Calculated properties

formula, space group, system, method, result
stannite-type Cu2CdSnS4, -, "uniaxial strain ∥ [100]: +1%, transverse dimensions constant", MS0, E(ε) − E(0) 0.107 meV/atom; tension-positive uniaxial stress 1.006 GPa
C8H6Te2, P21/c, -, HSE06+D3(BJ), bulk modulus K 11 GPa